Crystal  System  Method  Bond distance of the new Si-Ge bond in the final state [angstrom]
Ge(100)-(2×1), with one H on each dimer atom  reaction Ge-H* + SiHCl3 → Ge-SiHCl2* + HCl, 1.28 nm² cell  r²SCAN+rVV10  2.37